Ru (ruthenium) (P63/mmc, #194), (0001) cleavage through a layer of substitutional Co on Ru sites, 5.26 Co per nm² or 1 per 3 primitive cells of the plane, neutral cell, cut between atomic planes 2.13 Å apart by r2SCAN+rVV10 on r2SCAN geometries (remark: the same calculation in r2SCAN missed its lab check) => segregation energy per Co atom from the bulk to the relaxed fracture surface (negative for an embrittler) -0.46 eV, relative change in relaxed work of separation with respect to the pure crystal -6.0 %